r²SCAN+rVV10 gives adsorbed CF3I on alpha-cristobalite SiO2(101), 4.9 single SiOH/nm² (molecular adsorption, coverage 0.61 nm⁻²) (remark: this method missed its lab check) an E_slab+ads − E_slab − E_ads,free of -0.40 eV.